Computed values

| Crystal | Symmetry | Functional | Wavenumber of the lowest-lying optical phonon at the Brillouin zone centre (negative if imaginary) [cm^-1] |
|---|---|---|---|
| Au2C | #194 | PET-OMat-S (machine-learned potential) | -37.97 |